First-principles data

Within r²SCAN with HSE06 band edges, a gallium-site vacancy (V$_{Ga}$) in Ga$_5$As$_3$S$_3$ [Pmm2] (on the 1a site, fractional coordinates 0, 0, 0) is found to have a ZPL (h⁺ capture at q = 0) of 0.92 eV, a reorganisation energy λ for hole capture by a centre of charge 0 of 0.71 eV, an average phonon energy for hole capture in charge state 0 of 19 meV, a lower-bound estimate of the Huang–Rhys parameter S for hole trapping in charge state 0 of 37.4 and a classical barrier for nonradiative hole capture in charge state 0 of 0.02 eV. Mg on Y's site in M'-YTaO4 [P2/c] was studied in r²SCAN with HSE06 band edges, where its zero-phonon line for electron capture in charge state 0 equals 4.73 eV, its reorganization energy for electron capture by the q = 0 defect equals 1.37 eV, its mean phonon energy of the q → q − 1 electron-capture transition with q = 0 equals 57 meV, its lower limit of the Huang-Rhys parameter for electron capture at q = 0 equals 24.0, its classical electron capture barrier for charge state 0 equals 2.06 eV and its emission maximum assuming radiative electron capture by a center of charge 0 equals 3.36 eV. An aluminum-for-carbon substitution (Al$_{C}$) in LiB$_{13}$C$_2$ [Imma] was studied in r²SCAN with HSE06 band edges, where its ZPL (h⁺ capture at q = -1) equals 2.27 eV, its reorganisation energy λ for hole capture by a centre of charge -1 equals 0.80 eV, its average phonon energy for hole capture in charge state -1 equals 94 meV, its classical barrier for nonradiative hole capture in charge state -1 equals 0.68 eV, its PL peak position for radiative hole capture by the -1 charge state equals 1.47 eV and its emission linewidth at 300 K for hole capture by the -1 charge state equals 0.66 eV. A vanadium-for-zinc substitution in zincite (ZnO) was studied in r²SCAN with HSE06 band edges (remark: further charges may be stable), where its zero-phonon line for electron capture in charge state +3 equals 1.51 eV, its reorganization energy for electron capture by the q = +3 defect equals 0.87 eV, its mean phonon energy of the q → q − 1 electron-capture transition with q = +3 equals 68 meV, its lower limit of the Huang-Rhys parameter for electron capture at q = +3 equals 12.8, its classical electron capture barrier for charge state +3 equals 0.12 eV and its emission maximum assuming radiative electron capture by a center of charge +3 equals 0.64 eV.